Calculations on BaHgP in #194 with DFT-LDA yield a bulk elastic modulus of 63 GPa.
With DFT (PBEsol), we obtain for K$_2$HgSiTe$_4$ in #121 a bulk elastic modulus of 19 GPa.
With r2SCAN meta-GGA, we obtain for Sr$_2$FeCuP$_2$ in #187 (remark: not the ground state) a bulk elastic modulus of 67 GPa.
Calculations on Ti$_2$NbGa$_2$ in #127 with PET-OMat-S (machine-learned potential) yield a bulk elastic modulus of 130 GPa.
With DFT (PBEsol), we obtain for Ta7Co in Pm-3 a bulk elastic modulus of 215 GPa.
With DFT-LDA, we obtain for FeCo$_2$Al$_3$ in #139 (I4/mmm order with 67% unlike pairs) a bulk elastic modulus of 209 GPa.
Calculations on Al$_2$Nb$_2$C$_3$ in #12 with PET-MAD-S 1.6 (machine-learned potential) yield a bulk elastic modulus of 191 GPa.
Calculations on Li2Ga2S3Te in C2 with DFT (PBEsol) yield a bulk elastic modulus of 41 GPa.